DFT results

r2SCAN+rVV10 run on a free-standing (110) film of 4 cation layers cut from rutile (P42/mnm) GeO2, 2×1 cell, with 2 HF taken up on each face per 36 Å² cell (remark: not checked against measurements) finished: mean F–cation distance for F atoms bonded to 1 cation at the surface = 1.78 Å, average partial charge (Bader) on surface F attached to 1 cation = -0.73 e, mean bond length of surface oxygen with 3 cation neighbours = 1.89 Å, average Bader charge on surface O atoms bonded to 3 cations = -1.29 e, mean cation–OH bond distance for 2-fold coordinated OH at the surface = 1.93 Å, average Bader charge per surface OH group with 2 cation neighbors = -0.58 e